Calculated properties

## As1 I1 Mg2 (R3m), neutral magnesium vacancy (4-fold site), 28-atom cell, μ<sub>i</sub> = μ<sub>i</sub>(pure element)
DFT-PBE results
formation energy: 1.5 eV

## eta2-AlCu (C2/m), silver atom occupying a copper lattice site (site 3 of 3), 1 out of 15
DFT-PBE results
remark: doubtful: it includes the strain energy of another functional's geometry
ΔE<sub>sub</sub>: 0.6 eV

## ordered Sn<sub>0.5</sub>Ge<sub>0.5</sub>O<sub>2</sub> (Pc)
r2SCAN+D3(BJ)-ATM results
ΔH<sub>f</sub>: -1.6 eV atom⁻¹

## Al1 Ga1 P1 Sb1 (Cm), ε<sub>biaxial</sub> = -1.5%, strain plane (10-10) in the ordered-cell basis
DFT-PBEsol results
cell parameter a: 7.148 angstrom
b-axis length: 4.026 angstrom
unit-cell parameter c: 7.043 angstrom

## S2 Si1 Sn1 Te2 (Pm), atomically thin sheet, 3 layers thick
r2SCAN+rVV10 results
electronic DOS in a window of about ±0.2 eV centered on the Fermi energy: 0.334 states/eV per atom

## Ge1 N4 Si2(0 1 0) surface (P2<sub>1</sub>/m), 7.4 Å thick layer
DFT-HSE06 results
electron affinity: 4.5 eV

## S1 Sb2 Se1 Te1 (R3m), atomically thin sheet, 2 layers thick
DFT (LDA) results
remark: doubtful
electron affinity: 4.7 eV

## Mo1 Nb1(1 0 0) surface (Cmmm), 12.9 Å thick layer
DFT (LDA) results
remark: doubtful
electronic DOS in a window of about ±0.2 eV centered on the Fermi energy: 0.984 states/eV per atom

## Ga3 In1 P1 Sb3 (Pm)
MACE-MPA-0 (machine-learned potential) results
G<sub>H</sub>: 23.97 GPa
E<sub>Hill</sub>: 61.80 GPa
frequency of the highest optical mode at Γ in the computed cell: 303.8 cm-1
ΔH<sub>mix</sub> relative to Ga<sub>4</sub>PSb<sub>3</sub> (Amm2) and In<sub>4</sub>PSb<sub>3</sub> (Amm2): 10.77 meV/atom
Voigt-Reuss-Hill Poisson ratio ν<sub>VRH</sub>: 0.289
Vickers hardness H<sub>V</sub> from an empirical formula: 3.620 GPa

## ordered Al<sub>0.5</sub>Ga<sub>0.5</sub>F<sub>3</sub> (P4/mmm)
DFT-PBE results
remark: doubtful: it includes the strain energy of another functional's geometry
ΔH<sub>mix</sub> relative to AlF<sub>3</sub> (Pm-3m) and GaF<sub>3</sub> (Pm-3m): 9.640 meV/atom

## As3 Ga1 In5 P1 Sb2 (Cm)
revPBE results
remark: doubtful: it includes the strain energy of another functional's geometry
ΔH<sub>mix</sub> relative to In<sub>5</sub>GaPSb<sub>5</sub> (Cm) and In<sub>5</sub>GaPAs<sub>5</sub> (Cm): 10.58 meV/atom

## hexagonal-diamond Ge (P6<sub>3</sub>/mmc), neutral vacancy, 36-atom cell, μ<sub>i</sub> = μ<sub>i</sub>(pure element)
DFT-PBEsol results
formation energy: 2.1 eV
measured: Ge (Fd-3m): vacancy formation energy = 2 eV (from quenched-in acceptor attributed to vacancy, quenching)